Computed values

With optB88-vdW, we obtain for a nanosheet of palladium(II) selenite (PdSeO3) (P21/m) (1 layer) a calculated min. direct gap of 1.241 eV.
With PBE, we obtain for the (0001) surface of Nb3Te4 (P63/m) (9.1 Å film) an average DOS within approximately ±0.2 eV of the Fermi level of 0.966 states/eV per atom.
With PBEsol, we obtain for vanadium incorporated on the Ti sublattice in Mg3Ti2O7 (Cmc21) (12.5% V) a total spin moment ms of the cell of 1.001 μB and a maximum spin magnetic moment on a single atom of 0.873 μB.
Calculations on the (111) surface of L12 Ni3Fe (Pm-3m) (6.0 Å film) with PBEsol yield a mean nearest-neighbour distance of 2.435 angstrom, an extent of the slab's atomic coordinates along the surface normal of 3.985 angstrom and a shortest interatomic contact of 2.429 angstrom.
With r2SCAN+D3(BJ)-ATM, we obtain for Y3Sc4N7 (R3m) a heat of formation of -2.1 eV atom⁻¹.
With r2SCAN, we obtain for the (110) surface of NbVO4 (I41md) (9.4 Å film) a workfunction of 5.7 eV.
Calculations on a sheet of InGaS2 (R3m) (2 layers) with vdW-DF (remark: doubtful) yield a CBM depth below vacuum of 4.9 eV.
Calculations on the Ge(Si) defect in YRu2Si2 (I4/mmm) (1 in 10) with rev-vdW-DF2 yield an average DOS within approximately ±0.4 eV of the Fermi level of 0.498 states/eV per atom.